With DFT-PBEsol, we obtain for the open step along [11-2] on the (111) surface of platinum (Pt) (Fm-3m, cubic) (unreconstructed, one layer high, from the vicinal (354) surface with terraces 11.1 Å wide, for the Pt atom with 10 neighbours within 3.32 Å) an outward displacement from the bulk position normal to the vicinal surface of 0.21 Å, an average bond length change relative to bulk of 0.8 % and a mean energy of the filled d states (EF set to zero) of -2.82 eV.

Calculations on a kink in the step along [010] on the (100) surface of titanium(III) nitride (TiN) (Fm-3m, cubic) (unreconstructed, from the vicinal (13 -1 3) surface with kinks 6.3 Å apart and terraces 9.1 Å wide, the sort of kink that has 0.5 more N atoms than the crystal and its terraces would have, mean over the N atoms with 5 neighbours within 2.53 Å) with DFT-PBEsol yield an outward displacement from the bulk position normal to the vicinal surface of 0.02 Å and an average bond length change relative to bulk of -0.4 %.

Calculations on the step along [1-210] (that of faces tilted towards (10-10)) on the (10-11) surface of cobalt metal (Co) (P6_3/mmc, hexagonal) (unreconstructed, terrace ending in a close pair of planes, one layer high, from the vicinal (40-43) surface with terraces 17.0 Å wide, second lowest-energy edge termination in PBEsol, whose least coordinated atom is Co with 6 neighbours, for the Co atom with 10 neighbours within 2.92 Å) with DFT-PBEsol yield an outward displacement from the bulk position normal to the vicinal surface of 0.09 Å, an average bond length change relative to bulk of 0.2 %, a mean energy of the filled d states (EF set to zero) of -2.12 eV and an atomic magnetic moment of 1.70 μ_B.